Simulation summary

Calculations on HfAg$_2$Cl$_6$ in R-3 with PET-MAD-S 1.6+D3(BJ) (machine-learned potential) yield a formation enthalpy of -1.49 eV/atom.
Calculations on NiRbF$_6$ in R-3m with PBEsol yield a formation enthalpy of -1.68 eV/atom.
With r2SCAN+SOC, we obtain for AcLi$_3$As$_2$ in P-3m1 a formation enthalpy of -1.16 eV/atom.
With SCAN, we obtain for Ni$_3$PdSc$_4$ in R-3m (remark: doubtful: it includes the strain energy of another functional's geometry) a formation enthalpy of -0.64 eV/atom.